DFT results

rev-vdW-DF2 gives SiHCH3 adsorbed on Si-terminated tetragonal WSi2(112) a shortest bond from adsorbate Si to surface Si of 2.28 Å, a shortest Si-W distance (adsorbate Si, surface W) of 2.62 Å, an adsorbate C–H bond length of 1.10 Å, an adsorbate C–Si bond length of 1.88 Å and an adsorbate Si–H bond length of 1.50 Å. rev-vdW-DF2 predicts that SiBrI adsorbed on the Si-terminated TaSi2(10-12) surface (remark: some starts fell apart, so it may be short-lived) has a shortest bond from adsorbate Si to surface Si of 2.41 Å, a shortest Si-Ta distance (adsorbate Si, surface Ta) of 2.52 Å, a shortest I-Ta distance (adsorbate I, surface Ta) of 3.00 Å, an adsorbate Br–Si bond length of 2.25 Å and an adsorbate Si–I bond length of 2.67 Å. rev-vdW-DF2 predicts that SiHI2/MoSi2(10-11) (hexagonal phase, Si termination) (remark: the surface itself rearranges; an adsorbate has partly split; some starts fell apart, so it may be short-lived) has a shortest bond from adsorbate Si to surface Si of 2.42 Å, a shortest Si-Mo distance (adsorbate Si, surface Mo) of 2.51 Å, a shortest I-Si distance (adsorbate I, surface Si) of 2.63 Å, a shortest I-Mo distance (adsorbate I, surface Mo) of 2.92 Å, a maximum I–Si bond distance in the adsorbate of 3.07 Å and an adsorbate Si–H bond length of 1.51 Å. rev-vdW-DF2 predicts that SiCl adsorbed on Rh(211) precovered with 23.4 Si per nm² (1.07 nm² cell) (remark: the surface itself rearranges; the layer rearranges into a lower form than its reference; an adsorbed state may be short-lived) has a shortest bond from adsorbate Si to surface Si of 2.32 Å, a shortest Si-Rh distance (adsorbate Si, surface Rh) of 3.02 Å and an adsorbate Si–Cl bond length of 2.09 Å. rev-vdW-DF2 predicts that SiH2Cl adsorbed on Ni/Si-terminated NiSi(111) has a shortest bond from adsorbate Si to surface Si of 2.35 Å, an adsorbate Si–H bond length of 1.49 Å and an adsorbate Si–Cl bond length of 2.09 Å. rev-vdW-DF2 predicts that cyclo[CH(Si)CHCHCHCH] adsorbed on Si-terminated ZrSi2(021) (axes c < a < b) has a shortest bond from adsorbate Si to surface Si of 2.40 Å, a shortest Si-Zr distance (adsorbate Si, surface Zr) of 2.90 Å, an adsorbate Si–C bond length of 1.99 Å and a largest C-C bond length inside the adsorbate of 1.48 Å. rev-vdW-DF2 predicts that SiBr2 adsorbed on the Si-terminated NbSi2(10-12) surface has a shortest bond from adsorbate Si to surface Si of 2.41 Å, a shortest Si-Nb distance (adsorbate Si, surface Nb) of 2.52 Å, a shortest Br-Nb distance (adsorbate Br, surface Nb) of 2.88 Å and a maximum Br–Si bond distance in the adsorbate of 2.38 Å. rev-vdW-DF2 gives SiHCH3 adsorbed on the (131) surface of C54-phase TiSi2 with mixed Si/Ti termination (lattice parameters a < b < c) a shortest bond from adsorbate Si to surface Si of 2.35 Å, a shortest Si-Ti distance (adsorbate Si, surface Ti) of 2.66 Å, a shortest H-Ti distance (adsorbate H, surface Ti) of 1.89 Å, an adsorbate C–H bond length of 1.10 Å, an adsorbate C–Si bond length of 1.89 Å and an adsorbate Si–H bond length of 1.68 Å. rev-vdW-DF2 predicts that SiHCl2 adsorbate on PtSi(011) with Si termination, indexed with axes b < a < c has a shortest bond from adsorbate Si to surface Si of 2.34 Å, an adsorbate Cl–Si bond length of 2.07 Å and an adsorbate Si–H bond length of 1.49 Å. rev-vdW-DF2 predicts that adsorbed cyclo[CH(SiI)CHCHCHCH] on the Si-terminated NiSi2(111) surface has a shortest bond from adsorbate Si to surface Si of 2.40 Å, a shortest Si-Ni distance (adsorbate Si, surface Ni) of 2.41 Å, a shortest C-Si distance (adsorbate C, surface Si) of 1.97 Å, an adsorbate I–Si bond length of 2.55 Å, an adsorbate Si–C bond length of 1.94 Å and a largest C-C bond length inside the adsorbate of 1.59 Å. rev-vdW-DF2 gives SiF3* on Si-precovered Ir(211), 16.4 Si nm⁻² (1.09 nm² surface supercell) (remark: the surface itself rearranges; the layer rearranges into a lower form than its reference; the layer is metastable) a shortest bond from adsorbate Si to surface Si of 2.34 Å and a maximum F–Si bond distance in the adsorbate of 1.60 Å. rev-vdW-DF2 gives SiH3* on Si-precovered Mo(110), 10.7 Si nm⁻² (1.12 nm² surface supercell) a shortest bond from adsorbate Si to surface Si of 2.36 Å and an adsorbate Si–H bond length of 1.49 Å. rev-vdW-DF2 predicts that SiBrI adsorbed on the Si-terminated Mo3Si(110) surface (remark: some starts fell apart, so it may be short-lived) has a shortest bond from adsorbate Si to surface Si of 2.37 Å, a shortest Si-Mo distance (adsorbate Si, surface Mo) of 2.46 Å, a shortest I-Mo distance (adsorbate I, surface Mo) of 2.95 Å, an adsorbate Br–Si bond length of 2.26 Å and an adsorbate Si–I bond length of 2.64 Å. rev-vdW-DF2 predicts that atomic Si adsorbed on Co/Si-terminated CoSi(100) precovered with 16.2 Si per nm² (1.17 nm² surface supercell) (remark: the surface itself rearranges; the layer rearranges into a lower form than its reference; the layer is metastable) has a shortest bond from adsorbate Si to surface Si of 2.41 Å. rev-vdW-DF2 gives SiH3SiH2SiH2 on Si-terminated TiSi(210) (b < c < a setting) (remark: an adsorbate has partly split) a shortest bond from adsorbate Si to surface Si of 2.40 Å, a shortest Si-Ti distance (adsorbate Si, surface Ti) of 2.67 Å, a shortest H-Ti distance (adsorbate H, surface Ti) of 1.88 Å, a maximum Si–H bond distance in the adsorbate of 1.61 Å and a largest Si-Si bond length inside the adsorbate of 2.74 Å. rev-vdW-DF2 gives SiBr on Si-terminated HfSi(210) (b < c < a setting) (remark: some starts fell apart, so it may be short-lived) a shortest bond from adsorbate Si to surface Si of 2.38 Å, a shortest Si-Hf distance (adsorbate Si, surface Hf) of 2.71 Å, a shortest Br-Hf distance (adsorbate Br, surface Hf) of 2.66 Å and an adsorbate Si–Br bond length of 2.50 Å.